Q: What does r2SCAN (VASP) give for Hf_Si at the (111) intrinsic stacking fault in cubic carborundum [#216] (q = 0, with respect to the same defect in the bulk) (remark: not checked against measurements)?
A: The site energy at 0.3 Å from the fault center toward the cation face (hexagonal stacking) is -0.205 eV, the segregation energy E_seg (negative if favourable) in locally hexagonal stacking, 2.2 Å from the fault centre on the anion-face side is -0.002 eV, the site energy ΔE in a cubic stacking environment, 2.8 Å from the centre of the planar defect towards the cation-terminated face is -0.213 eV, the segregation energy E_seg (negative if favorable) in locally cubic stacking, 4.7 Å from the fault center on the anion-face side is 0.002 eV and the segregation energy E_seg (negative if favorable) in locally cubic stacking, 12.3 Å from the fault center on the anion-face side is 0.000 eV.

Q: What does r2SCAN (VASP) give for Bi_Ge at the (111) intrinsic stacking fault in cubic germanium [#227] (q = +1, with respect to the same defect in the bulk) (remark: not checked against measurements)?
A: The E_site at d = 0.4 Å from the fault center (hexagonal layer) is -0.078 eV, the E_site at d = 2.9 Å from the fault center (hexagonal layer) is -0.058 eV, the site energy at 3.7 Å from the fault center (cubic stacking) is -0.018 eV and the site energy at 10.3 Å from the fault center (cubic stacking) is 0.000 eV.

Q: What does HSE06 on r2SCAN geometries (VASP) give for Ge on Ga's site at the coherent twin boundary on (111) in GaAs [F-43m] (a rotation twin, charge +1, relative to its site in the bulk on the polar fault's lower-energy side) (remark: not checked against measurements; uncertain by about 0.005 eV from the potential step across the fault)?
A: The segregation energy E_seg (negative if favourable) in locally hexagonal stacking, 1.2 Å from the fault centre on the anion-face side is -0.003 eV and the site energy ΔE in a cubic stacking environment, 2.0 Å from the centre of the planar defect towards the cation-terminated face is -0.006 eV.